DFT results

[r2SCAN+rVV10] H-terminated Si(110), neutral Sn atom on Si's site, 1.25 nm² surface cell: mean length of the Sn atom's bonds to the host (in the top atomic layer) = 2.55 Å, mean length of the Sn atom's bonds to the host (in the second atomic layer) = 2.55 Å, mean length of the Sn atom's bonds to the host (in the third atomic layer) = 2.54 Å, mean length of the Sn atom's bonds to the host (in the fourth atomic layer) = 2.53 Å, mean length of the Sn atom's bonds to the host (in the sixth atomic layer) = 2.53 Å
[r2SCAN+rVV10] clean GaN(0001)-2×2 with Ga adatoms, neutral Sn atom on Ga's site, 1.05 nm² cell (remark: includes a rearrangement of the surface; the polar slab has an unscreened field): mean length of the Sn atom's bonds to the host (in an adatom's place) = 2.70 Å